* HfRuPdGa in I-4m2: rSCAN atomic volume 16 Å³/atom
* Lu4PAsBi2 in P2/m: PET-OMat-S (machine-learned potential) atomic volume 26 Å³/atom